First-principles data

Formula & Symmetry & Functional & Result \\
\hline
Rb$_{5}$CmO$_{4}$ & Pmmn & r2SCAN+rVV10 & electron band mass 0.48 m₀ \\
Bi$_{2}$Pt$_{7}$MgP$_{2}$ & I4/mmm & DFT-r2SCAN & density of states at the Fermi level 0.45 per eV per atom \\
AlMg$_{6}$Ba$_{2}$ & C2/m & DFT-r2SCAN & optical absorption per unit volume of a small spherical particle in water between 400 and 700 nm 20 μm²/μm³; optical absorption per unit volume of a small spherical particle in water between 700 and 1350 nm 4.8 μm²/μm³ \\
Mg$_{3}$Ag$_{2}$F$_{8}$ & C2/m & DFT-r2SCAN & 4d orbital population per Ag atom (occupied states) 10; band center ε_4d − E$_{VBM}$ of occupied Ag states -0.47 eV; 2p orbital population per F atom (occupied states) 5.8; band center ε_2p − E$_{VBM}$ of occupied F states -3.91 eV \\